Calculated properties

Within HSE06, CsNaHgSe2 [I-4m2] is found to have a calculated VBM–CBM gap of 1.39 eV.
Er3InO [Pm-3m] was studied in mBEEF, where its net spin moment equals 1.48 Bohr magnetons per atom.